DFT results

DFT (r2SCAN) run on Hg2S3TeZn2 in R3m, #160, under biaxial strain of +0.5% in the (11-20) plane finished: energy relative to the unstrained cell = 0.242 meV/atom, mean in-plane stress, positive in tension = 0.410 GPa
rVV10 run on C5H13N3O3 in P-1, #2, +2% (001) biaxial strain, out-of-plane dimension fixed finished: energy relative to the unstrained cell = 1.056 meV/atom, mean in-plane stress, positive in tension = 0.878 GPa
DFT (r2SCAN) run on PtYb in Pm-3m, #221, under biaxial strain of +2.4% in the (111) plane finished: energy relative to the unstrained cell = 11.25 meV/atom, mean in-plane stress, positive in tension = 3.508 GPa
PET-OMAD-S (machine-learned potential) run on Ni3AgIn4 in Im-3m, +0.75% shear strain between [001] and [110] finished: energy relative to the unstrained cell = 0.135 meV/atom, shear stress = 0.368 GPa
MEAM (force field) run on SiC in P-4m2, -1% biaxial strain in the (001) plane finished: energy relative to the unstrained cell = 3.703 meV/atom, mean in-plane stress, positive in tension = -5.863 GPa
EAM (force field) run on AlCoPtTi in Pmma, #51, uniaxial strain ε = +1.5% along [010] finished: energy relative to the unstrained cell = 0.850 meV/atom, uniaxial stress, positive in tension = 1.272 GPa
PET-MAD-S 1.6 (machine-learned potential) run on CoO4V in Cmmm, #65, under biaxial strain of -2% in the (100) plane finished: energy relative to the unstrained cell = 15.02 meV/atom, mean in-plane stress, positive in tension = -14.20 GPa
DFT (r2SCAN) run on AsLa2O8P in I-4, #82, uniaxial strain ε = +1% along [100] finished: energy relative to the unstrained cell = 0.449 meV/atom, uniaxial stress, positive in tension = 1.016 GPa
MACE-MPA-0 (machine-learned potential) run on O6ScY3 in R-3, #148, +4.5% uniaxial deformation along [0001], cell otherwise fixed finished: energy relative to the unstrained cell = 16.78 meV/atom, uniaxial stress, positive in tension = 8.114 GPa
DFT (r2SCAN) run on LuNiIn2 in Cmcm, +2.4% biaxial strain in the (001) plane, other dimensions held (remark: doubtful) finished: energy relative to the unstrained cell = 12.91 meV/atom
SevenNet-l3i5 (machine-learned potential) run on OZr3 in P6322, #182, under biaxial strain of -0.5% in the (0001) plane finished: energy relative to the unstrained cell = 0.477 meV/atom, mean in-plane stress, positive in tension = -0.833 GPa
PET-OMat-S (machine-learned potential) run on Al4Ni3Ru2W in P4mm, #99, uniaxial strain ε = +3% along [110] finished: energy relative to the unstrained cell = 7.730 meV/atom, uniaxial stress, positive in tension = 6.348 GPa
DFT (PBEsol) run on CdHgOTe in P-4, #81, under biaxial strain of +0.75% in the (001) plane finished: energy relative to the unstrained cell = 0.215 meV/atom, mean in-plane stress, positive in tension = 0.206 GPa
PET-OMAD-S (machine-learned potential) run on Ge2NbTaZr2 in Immm, #71, under biaxial strain of +1.2% in the (001) plane finished: energy relative to the unstrained cell = 4.247 meV/atom, mean in-plane stress, positive in tension = 3.007 GPa
CHGNet 0.3.0 (machine-learned potential) run on M-Nb2O5, uniaxial strain ε = +1% along [110] finished: energy relative to the unstrained cell = 0.949 meV/atom, uniaxial stress, positive in tension = 2.091 GPa
GFN1-xTB (tight binding) run on GeSi3Sn2 in P3m1, #156, under biaxial strain of -1% in the (0001) plane finished: energy relative to the unstrained cell = 1.982 meV/atom, mean in-plane stress, positive in tension = -0.993 GPa
DFT (r2SCAN) run on Al8C2OS7 in Cm, #8, +1.5% (010) biaxial strain, out-of-plane dimension fixed finished: energy relative to the unstrained cell = 3.528 meV/atom, mean in-plane stress, positive in tension = 2.061 GPa
DFT (PBEsol) run on Hf5N4 in I4/m, #87, under biaxial strain of -2.4% in the (110) plane finished: energy relative to the unstrained cell = 23.47 meV/atom, mean in-plane stress, positive in tension = -12.87 GPa
DFT (PBEsol) run on Be4Zn2Se5Te in P3m1, +1% biaxial strain in the (0001) plane finished: energy relative to the unstrained cell = 1.724 meV/atom, mean in-plane stress, positive in tension = 1.459 GPa
hybrid DFT (HSE06) run on SC16 AsGa, +2.4% (001) biaxial strain, out-of-plane dimension fixed finished: energy relative to the unstrained cell = 11.80 meV/atom, mean in-plane stress, positive in tension = 3.579 GPa
PET-MAD-S 1.6 (machine-learned potential) run on BaBi2HfO6 in R3, #146, sheared by +2.25% between the [0001] and [1-100] axes finished: energy relative to the unstrained cell = 0.427 meV/atom, shear stress = 0.418 GPa
PET-OMat-S+D3(BJ) (machine-learned potential) run on Cl4Os in Cmmm, #65, under biaxial strain of +1% in the (001) plane finished: energy relative to the unstrained cell = 0.146 meV/atom, mean in-plane stress, positive in tension = 0.065 GPa
MACE-MPA-0 (machine-learned potential) run on Ge2Si7Sn3 in P3m1, #156, under biaxial strain of +2% in the (11-20) plane finished: energy relative to the unstrained cell = 7.496 meV/atom, mean in-plane stress, positive in tension = 2.401 GPa
DFT (r2SCAN) run on A15 SnV3 in Pm-3n, #223, under biaxial strain of -1.5% in the (111) plane finished: energy relative to the unstrained cell = 2.741 meV/atom, mean in-plane stress, positive in tension = -1.598 GPa
DFT (PBEsol) run on InIr2Y in P63/mmc, #194, uniaxial strain ε = +3% along [1-100] finished: energy relative to the unstrained cell = 4.449 meV/atom, uniaxial stress, positive in tension = 2.318 GPa
DFT (r2SCAN) run on C40 CrSi2 in P6222, #180, under biaxial strain of -0.75% in the (0001) plane finished: energy relative to the unstrained cell = 1.962 meV/atom, mean in-plane stress, positive in tension = -3.671 GPa
DFT (r2SCAN) run on stannite-type Cu2GeTe4Zn, +1% (110) biaxial strain, out-of-plane dimension fixed finished: energy relative to the unstrained cell = 1.963 meV/atom, mean in-plane stress, positive in tension = 1.196 GPa
PET-OMAD-S (machine-learned potential) run on Al5Sr2Zn3 in P-4m2, #115, under biaxial strain of -1.5% in the (110) plane finished: energy relative to the unstrained cell = 3.172 meV/atom, mean in-plane stress, positive in tension = -1.711 GPa
PET-MAD-S 1.6 (machine-learned potential) run on TiRuRhAl in F-43m, +1.2% biaxial strain in the (110) plane finished: energy relative to the unstrained cell = 4.410 meV/atom, mean in-plane stress, positive in tension = 4.148 GPa
HSE06+D3(BJ) run on laitakarite (Bi4Se3), uniaxial strain ε = +2.4% along [11-20] finished: energy relative to the unstrained cell = 3.016 meV/atom, uniaxial stress, positive in tension = 1.407 GPa
r2SCAN+rVV10 run on CdHg4SeTe4 in Imm2, #44, under biaxial strain of -3% in the (001) plane finished: energy relative to the unstrained cell = 7.396 meV/atom, mean in-plane stress, positive in tension = -1.210 GPa
DFT (PBEsol) run on orthorhombic CaO3Zr, under biaxial strain of +1.6% in the (010) plane finished: energy relative to the unstrained cell = 6.747 meV/atom, mean in-plane stress, positive in tension = 5.291 GPa